Computed values

1. rhombohedral ordered In0.5Al0.5ScO3 (space group R3): PBE cell volume per atom 11.4 Å3/atom
2. chalcopyrite copper gallium selenide, with -1.6% equibiaxial strain applied parallel to (001): HSEsol calculated widest band gap in the vicinity of the Fermi level 1.270 eV, calculated electronic gap between occupied and empty levels 1.270 eV [experiment: unstrained CuGaSe2 (chalcopyrite, I-42d): band gap = 1.7 eV (direct)]
3. tetragonal CeRh2P2 (space group P4/nmm), (100) face, 6.2 Å slab: PBEsol specific surface energy 1.52 J/m²
4. hexagonal NbWSe2Te2 (space group P-6m2), Sb at the W position (Sb_W), on 1 of 4 sublattice sites: MACE-MPA-0 (machine-learned potential) (remark: doubtful: it includes the strain energy of another functional's geometry) energy of substitution 2.32 eV
5. Cu2O (space group Pn-3m), (111) surface, 7.5 Å film: PET-OMAD-S (machine-learned potential) specific surface energy 0.87 J/m²
6. monoclinic HfZr2N3 (space group C2/m): PBEsol closest atom–atom distance 2.238 Å
7. MnS (space group R-3m): LDA (VWN) calculated widest band gap in the vicinity of the Fermi level 0.359 eV, calculated electronic gap between occupied and empty levels 0.359 eV
8. cubic titania (TiO2) (space group Fd-3m), Ga at the Ti position (Ga_Ti), on 1 of 8 sublattice sites: HSEsol calculated widest band gap in the vicinity of the Fermi level 4.722 eV, calculated electronic gap between occupied and empty levels 0.000 eV, cell spin magnetic moment 1 μB, largest on-site spin moment 0.122 μB [experiment: undoped TiO2 (phase not stated): band gap = 3.1 eV (approximate)]